Computed values

Formula; Symmetry; Method; Result
tetragonal Hf4MnPd; P4/mmm, #123; r²SCAN; calculated Eg^SOC 0.00 eV
monoclinic ScPd4Sn; C2/m, #12; r²SCAN; "dip position in the reflection spectrum 440 nm; reflectivity at the dip 45 %"